rock-salt SrTe (space group No. 225) by r2SCAN+rVV10 → D_calc 4.83 g/cm³, decomposition energy (negative if stable) -338 meV atom⁻¹, atomization energy per atom 4.26 eV per atom [observed: density = 4.83 g/cm³ (rock-salt), cohesive energy = 660 kJ/mol (heats of formation)]
ZnGa₂TeSe₃ (space group No. 10) by r2SCAN+rVV10 → D_calc 5.40 g/cm³, decomposition energy (negative if stable) 96 meV atom⁻¹, atomization energy per atom 3.21 eV per atom
Ba₃Mn₂O₈ (space group No. 166) by r2SCAN+U → D_calc 5.33 g/cm³, decomposition energy (negative if stable) 0 meV atom⁻¹ [observed: density = 5.25 g/cm³]
KPb4Se5 (space group I4/m) by r2SCAN meta-GGA → D_calc 7.12 g/cm³, decomposition energy (negative if stable) 39 meV atom⁻¹, atomization energy per atom 3.20 eV per atom, Fermi-level density of states 0.57 per eV per atom
CuMg2InSe4 (space group Pmn21) by r2SCAN meta-GGA → D_calc 4.42 g/cm³, decomposition energy (negative if stable) 21 meV atom⁻¹, atomization energy per atom 3.47 eV per atom
ZnAlON (space group Pmc21) by r2SCAN meta-GGA → D_calc 4.61 g/cm³, decomposition energy (negative if stable) -10 meV atom⁻¹, atomization energy per atom 4.87 eV per atom
double perovskite Ca₂MnWO₆ by r2SCAN+U → D_calc 5.72 g/cm³, decomposition energy (negative if stable) -17 meV atom⁻¹
CaScBi (space group I4/mmm) by r2SCAN meta-GGA → D_calc 5.62 g/cm³, decomposition energy (negative if stable) -6 meV atom⁻¹, atomization energy per atom 3.62 eV per atom, Fermi-level density of states 0.46 per eV per atom
SiS₂ (space group No. 136) by r2SCAN meta-GGA → D_calc 2.87 g/cm³, decomposition energy (negative if stable) 386 meV atom⁻¹, atomization energy per atom 3.90 eV per atom [observed: SiS2 (Ibam): density = 2020 kg/m³ (298 K), cohesive energy = 4.21 eV per atom (heats of formation)]
orthorhombic LaFeO3 (space group Pnma) by r2SCAN+U → D_calc 6.60 g/cm³, decomposition energy (negative if stable) -80 meV atom⁻¹ [observed: density = 6.656 g/cm³ (orthorhombic perovskite, Pbnm setting, X-ray density)]
CaLa₂Cu₆ (space group No. 191) by r2SCAN meta-GGA → D_calc 6.36 g/cm³, decomposition energy (negative if stable) 19 meV atom⁻¹, atomization energy per atom 3.85 eV per atom, Fermi-level density of states 0.60 per eV per atom
Fe5O7 (space group Cm) by r2SCAN+U → D_calc 5.54 g/cm³, decomposition energy (negative if stable) 126 meV atom⁻¹